Si-site Pt (Pt_Si) in 4H-SiC (4H polytype, charge -1, spin 3/2, on the hexagonal site of Si, about C3v symmetry, nucleus: Si with 4 C at 1.84 to 1.90 Å, 3.11 Å from the atom with the most spin, mean of 3 alike) was studied in PBEsol on HSE06 geometries (remark: the isotropic part lacks core polarization), where its isotropic ²⁹Si hyperfine coupling a equals -4.89 MHz and its axial ²⁹Si hyperfine coupling b (A∥ = a + 2b) equals -0.48 MHz.
An Au–Se defect pair (Au_Si–Se_Si) in c-Si (charge +1, spin 1, about C3v symmetry, nucleus: Si with 4 Si at 2.35 to 2.36 Å, 5.92 Å from the atom with the most spin, mean of 6 alike) was studied in r2SCAN on HSE06 geometries (remark: the ground state is unsure; the isotropic part lacks core polarization), where its isotropic ²⁹Si hyperfine coupling a equals -12.9 MHz and its axial ²⁹Si hyperfine coupling b (A∥ = a + 2b) equals -2.37 MHz.